Calculated properties

PBEsol gives Ba2 O6 Sn1 Ti1 (space group P4/mmm, no. 123) (biaxial ε_∥ = +1.5%, (110) plane) a perpendicular strain ε_⊥ along the (110) normal of -0.958 %.
PBE gives Ge1 Sn1 (space group I-4m2, no. 119) (biaxial ε_∥ = -0.5%, (110) plane) a perpendicular strain ε_⊥ along the (110) normal of 0.278 %.
PBEsol gives Ag4 Gd1 La1 Sn4 (space group P4mm, no. 99) (biaxial ε_∥ = -1%, (110) plane) a perpendicular strain ε_⊥ along the (110) normal of 1.050 %.
PBE predicts that Sr2HfRuO6 (space group P4/mmm) (+1.5% biaxial strain in the (110) plane) has a perpendicular strain ε_⊥ along the (110) normal of -0.666 %.
PBEsol gives In2 N5 Sc3 (space group I4/mmm, no. 139) (biaxial ε_∥ = +1.5%, (110) plane) a perpendicular strain ε_⊥ along the (110) normal of -1.000 %.
PBEsol gives Ag1 Cu1 In4 (space group I422, no. 97) (biaxial ε_∥ = -1%, (110) plane) a perpendicular strain ε_⊥ along the (110) normal of 1.393 %.
PBEsol gives Hf1 O8 Zr3 (space group I-42m, no. 121) (biaxial ε_∥ = +0.75%, (110) plane) a perpendicular strain ε_⊥ along the (110) normal of -0.589 %.
LDA gives In1 Li1 O1 (space group P4/mmm, no. 123) (biaxial ε_∥ = +0.8%, (110) plane) a perpendicular strain ε_⊥ along the (110) normal of -0.824 %.
PBEsol gives Co1 Fe6 Pt1 (space group P4/mmm, no. 123) (biaxial ε_∥ = +1.5%, (110) plane) a perpendicular strain ε_⊥ along the (110) normal of -1.761 %.
PBEsol gives Mn2Co2N (space group P4/mmm) (-2% biaxial strain in the (110) plane) a perpendicular strain ε_⊥ along the (110) normal of 1.763 %.
PBEsol gives Hg1 Pb2 Sn1 Te4 (space group P4/mmm, no. 123) (biaxial ε_∥ = +4.5%, (110) plane) a perpendicular strain ε_⊥ along the (110) normal of -1.437 %.
PBE gives Al1 Ca1 La1 O4 (space group I4mm, no. 107) (biaxial ε_∥ = +2%, (110) plane) a perpendicular strain ε_⊥ along the (110) normal of -1.301 %.